According to DFT (r2SCAN), NaScTe$_2$ [R-3m, rhombohedral] has a net spin moment of 0.00 μ_B/atom.

According to DFT (r2SCAN), Ta$_{12}$Nb$_{12}$Sn$_7$C$_{12}$ [P-6m2, hexagonal] has a net spin moment of 0.00 μ_B/atom.

According to DFT (r2SCAN), GdBiO3 [P21/m] has a net spin moment of 0.00 μ_B/atom.

According to DFT (r2SCAN), TiAlSi [Fdd2, orthorhombic] has a net spin moment of 0.00 μ_B/atom.